IrAl3 [No. 13], same cell size and shape as AgAl3; LAK; electronic density of states near the Fermi level (within about 0.2 eV) 0.379 states/eV per atom
Cd2AgZn [No. 99]; hybrid DFT (HSE06); electronic density of states near the Fermi level (within about 0.2 eV) 0.225 states/eV per atom; average vF 13.56 10⁵ m/s
ErFe2Si2 [No. 139]; hybrid DFT (HSE06) (remark: doubtful); electronic density of states near the Fermi level (within about 0.2 eV) 0.218 states/eV per atom
HfFe4Pd [F-43m], +2.25% shear strain between [110] and [001]; DFT (PBEsol); electronic density of states near the Fermi level (within about 0.2 eV) 0.975 states/eV per atom; spin polarization around the Fermi energy -19.26 %; highest spin magnetic moment among all atomic sites 2.014 μB; total energy per atom referenced to zero strain 2.222 meV atom⁻¹; shear stress σs 2.499 GPa
TaW [Cmmm]; rSCAN; electronic density of states near the Fermi level (within about 0.2 eV) 0.741 states/eV per atom; average vF 6.445 10⁵ m/s
Mg2ScZn [No. 99]; SCAN+rVV10; electronic density of states near the Fermi level (within about 0.2 eV) 0.747 states/eV per atom
CaRuSn [No. 129]; BEEF-vdW; electronic density of states near the Fermi level (within about 0.2 eV) 0.404 states/eV per atom
Ga2NSb [Pmc21], +2.4% uniaxial strain along [100], other dimensions held; DFT (r2SCAN); electronic density of states near the Fermi level (within about 0.2 eV) 0.157 states/eV per atom; total energy per atom referenced to zero strain 4.321 meV atom⁻¹; uniaxial tensile stress (negative in compression) 3.034 GPa
LaIrGa3 [I4mm]; mBEEF; electronic density of states near the Fermi level (within about 0.2 eV) 0.567 states/eV per atom
Ni2CuIn [No. 139]; hybrid DFT (HSE06); electronic density of states near the Fermi level (within about 0.2 eV) 0.240 states/eV per atom; average vF 9.933 10⁵ m/s
Ge3Si2C [No. 156], (11-20) plane strained biaxially by +2.4%; GFN1-xTB (tight binding); electronic density of states near the Fermi level (within about 0.2 eV) 0.162 states/eV per atom; total energy per atom referenced to zero strain 5.329 meV atom⁻¹; average in-plane stress (tensile positive) 1.592 GPa
nickel disilicide [No. 58], same cell size and shape as PtSi2; DFT (PBEsol); electronic density of states near the Fermi level (within about 0.2 eV) 0.410 states/eV per atom
Nb2Ti2CN [No. 6]; r²SCAN+D3(BJ); electronic density of states near the Fermi level (within about 0.2 eV) 0.438 states/eV per atom
IrAgCu3 [Cm], +2.4% biaxial strain in the (001) plane; SOGGA11; electronic density of states near the Fermi level (within about 0.2 eV) 0.612 states/eV per atom; total energy per atom referenced to zero strain 13.72 meV atom⁻¹; average in-plane stress (tensile positive) 6.790 GPa
ZrTaSi [No. 139], under +4.5% shear between [001] and [100]; hybrid DFT (HSE06); electronic density of states near the Fermi level (within about 0.2 eV) 0.356 states/eV per atom; total energy per atom referenced to zero strain 11.31 meV atom⁻¹; shear stress σs 4.441 GPa
ordered Sn0.375Si0.625 [No. 160], at a pressure of 2 GPa; DFT (PBEsol); electronic density of states near the Fermi level (within about 0.2 eV) 0.040 states/eV per atom